Simulation summary

According to SevenNet-0 (machine-learned potential), rhombohedral Ag₃FSe₃Te [R3m] has an elastic stiffness constant C44 of 3.22 GPa, a highest phonon frequency at q = 0 for the cell used in the calculation of 218.6 1/cm, a Hill-averaged Poisson ratio of 0.436, an aggregate compressional wave velocity VP of 2.572 km s⁻¹, a transverse acoustic velocity vT in polycrystalline form of 0.866 km s⁻¹ and a Debye temperature from elastic wave velocities of 97.95 K.
At the PET-MAD-S 1.6+D3(BJ) (machine-learned potential) level, trigonal ordered Al₀.₂₅Ga₀.₇₅SF [P3m1] shows an elastic stiffness constant C44 of 14.41 GPa, a highest phonon frequency at q = 0 for the cell used in the calculation of 819.5 1/cm, an excess enthalpy over a mechanical mixture of P3m1 GaSF and P3m1 AlSF of -0.781 meV/atom and a Hill-averaged Poisson ratio of 0.261.
According to r2SCAN+D3(BJ), CdI2-type silicon(IV) sulfide [P-3m1] has an elastic stiffness constant C44 of 10.25 GPa and a Hill-averaged Poisson ratio of 0.212.
According to MACE-MPA-0 (machine-learned potential), hexagonal AuC₂Cr₄Ge [P-6m2] has an elastic stiffness constant C44 of 44.15 GPa, a Hill-averaged Poisson ratio of 0.336, an aggregate compressional wave velocity VP of 5.103 km s⁻¹, a transverse acoustic velocity vT in polycrystalline form of 2.536 km s⁻¹ and a Debye temperature from elastic wave velocities of 375.0 K.
At the MACE-MPA-0 (machine-learned potential) level, tetragonal Cu₄Ni₄Ru [I4/mmm] shows an elastic stiffness constant C44 of 111.5 GPa, a highest phonon frequency at q = 0 for the cell used in the calculation of 231.9 1/cm, an excess enthalpy over a mechanical mixture of I4/mmm RuNi₈ and I4/mmm RuCu₈ of 50.78 meV/atom, a Hill-averaged Poisson ratio of 0.317, an aggregate compressional wave velocity VP of 5.314 km s⁻¹ and a transverse acoustic velocity vT in polycrystalline form of 2.749 km s⁻¹.
According to SevenNet-l3i5 (machine-learned potential), trigonal Pt₃Sc₂Sn [P-3m1] has an elastic stiffness constant C44 of 9.56 GPa, a Hill-averaged Poisson ratio of 0.437, an aggregate compressional wave velocity VP of 3.669 km s⁻¹, a transverse acoustic velocity vT in polycrystalline form of 1.228 km s⁻¹ and a Debye temperature from elastic wave velocities of 158.1 K.
At the rVV10 level, rhombohedral Ca₂I₆Mn [R-3] shows an elastic stiffness constant C44 of 6.52 GPa, a maximum atom-resolved spin moment of 4.535 μ_B and a Hill-averaged Poisson ratio of 0.284.
According to SevenNet-0 (machine-learned potential), HfNbTi3C5 [I4mm] has an elastic stiffness constant C44 of 116.1 GPa, a Hill-averaged Poisson ratio of 0.266, an aggregate compressional wave velocity VP of 8.104 km s⁻¹, a transverse acoustic velocity vT in polycrystalline form of 4.574 km s⁻¹ and a Debye temperature from elastic wave velocities of 681.3 K.
At the PET-OMAD-S+D3(BJ) (machine-learned potential) level, PbZnTe2 [P3m1] shows an elastic stiffness constant C44 of 8.57 GPa and a Hill-averaged Poisson ratio of 0.327.
According to HSE06, tetragonal Hg₂In₃Li₃Se₈ [P-4] has an elastic stiffness constant C44 of 23.09 GPa, a Hill-averaged Poisson ratio of 0.317, an aggregate compressional wave velocity VP of 3.280 km s⁻¹, a transverse acoustic velocity vT in polycrystalline form of 1.698 km s⁻¹ and a Debye temperature from elastic wave velocities of 188.4 K.
According to PET-MAD-S 1.6 (machine-learned potential), xenotime-type scandium orthoarsenate has an elastic stiffness constant C44 of 84.21 GPa, a Hill-averaged Poisson ratio of 0.292, an aggregate compressional wave velocity VP of 7.589 km s⁻¹, a transverse acoustic velocity vT in polycrystalline form of 4.111 km s⁻¹ and a Debye temperature from elastic wave velocities of 603.8 K.
According to PET-OMAD-S (machine-learned potential), rhombohedral HgS₂Sn [R-3m] has an elastic stiffness constant C44 of 5.41 GPa and a Hill-averaged Poisson ratio of 0.271.
At the EAM (force field) level, tetragonal Cu₅Ni₂Pt [I4/mmm] shows an elastic stiffness constant C44 of 94.09 GPa, a Hill-averaged Poisson ratio of 0.321, an aggregate compressional wave velocity VP of 4.630 km s⁻¹, a transverse acoustic velocity vT in polycrystalline form of 2.376 km s⁻¹ and a Debye temperature from elastic wave velocities of 350.6 K.
According to PBEsol, tetragonal Mo₅TaW₄ [P4/mmm] has an elastic stiffness constant C44 of 120.9 GPa, a Hill-averaged Poisson ratio of 0.297, an aggregate compressional wave velocity VP of 5.654 km s⁻¹, a transverse acoustic velocity vT in polycrystalline form of 3.040 km s⁻¹ and a Debye temperature from elastic wave velocities of 403.8 K.
At the PET-OMAD-S+D3(BJ) (machine-learned potential) level, rhombohedral BiKSSe [R3m] shows an elastic stiffness constant C44 of 32.02 GPa, a Hill-averaged Poisson ratio of 0.254, an aggregate compressional wave velocity VP of 3.657 km s⁻¹, a transverse acoustic velocity vT in polycrystalline form of 2.100 km s⁻¹ and a Debye temperature from elastic wave velocities of 232.1 K.
At the MACE-MPA-0 (machine-learned potential) level, Ta6Co7 [R-3m] shows an elastic stiffness constant C44 of 66.41 GPa, a Hill-averaged Poisson ratio of 0.344, an aggregate compressional wave velocity VP of 4.830 km s⁻¹, a transverse acoustic velocity vT in polycrystalline form of 2.356 km s⁻¹ and a Debye temperature from elastic wave velocities of 328.7 K.
According to MACE-MPA-0 (machine-learned potential), trigonal Ti₂V₄W₃ [P-3m1] has an elastic stiffness constant C44 of 61.45 GPa, a Hill-averaged Poisson ratio of 0.397, an aggregate compressional wave velocity VP of 4.998 km s⁻¹, a transverse acoustic velocity vT in polycrystalline form of 2.068 km s⁻¹ and a Debye temperature from elastic wave velocities of 282.5 K.
At the PET-MAD-S 1.6+D3(BJ) (machine-learned potential) level, chalcopyrite In₀.₅Ga₀.₅Sb shows an elastic stiffness constant C44 of 32.95 GPa, a Hill-averaged Poisson ratio of 0.275, a Vickers hardness HV from an empirical formula of 3.725 GPa, an aggregate compressional wave velocity VP of 3.739 km s⁻¹, a transverse acoustic velocity vT in polycrystalline form of 2.083 km s⁻¹ and a Debye temperature from elastic wave velocities of 219.2 K.
According to PET-OMat-S (machine-learned potential), tetragonal AlLa₅Mg₄ [P4/mmm] has an elastic stiffness constant C44 of 33.98 GPa and a Hill-averaged Poisson ratio of 0.271.
At the PET-OMat-S (machine-learned potential) level, rhombohedral CoNi₃Pt [R3m] shows an elastic stiffness constant C44 of 77.75 GPa, a Hill-averaged Poisson ratio of 0.301, an aggregate compressional wave velocity VP of 5.338 km s⁻¹, a transverse acoustic velocity vT in polycrystalline form of 2.849 km s⁻¹ and a Debye temperature from elastic wave velocities of 413.2 K.
At the MACE-MPA-0 (machine-learned potential) level, hexagonal CoHf₃Sb₂Zr₃ [P-62m] shows an elastic stiffness constant C44 of 84.78 GPa and a Hill-averaged Poisson ratio of 0.288.
According to PBEsol+U, cubic Au₃NaTe₄Ti [P-43m] has an elastic stiffness constant C44 of 2.08 GPa and a Hill-averaged Poisson ratio of 0.453.
According to SevenNet-l3i5 (machine-learned potential), tetragonal CoFePt₂ [I4/mmm] has an elastic stiffness constant C44 of 119.9 GPa, a Hill-averaged Poisson ratio of 0.335, an aggregate compressional wave velocity VP of 4.695 km s⁻¹, a transverse acoustic velocity vT in polycrystalline form of 2.339 km s⁻¹ and a Debye temperature from elastic wave velocities of 326.3 K.
At the PET-OMat-S (machine-learned potential) level, trigonal AlLa₂Pd₆ [P-3m1] shows an elastic stiffness constant C44 of 26.33 GPa, a Hill-averaged Poisson ratio of 0.347, an aggregate compressional wave velocity VP of 4.071 km s⁻¹, a transverse acoustic velocity vT in polycrystalline form of 1.972 km s⁻¹ and a Debye temperature from elastic wave velocities of 245.7 K.